DFT results

monoclinic Li2MgSnSe2Te2 (C2) | r²SCAN | m_e*: 0.26 m_0
orthorhombic Cu3VS2Te2 (Cmm2) | DFT-LDA (remark: doubtful) | m_e*: 1.31 m_0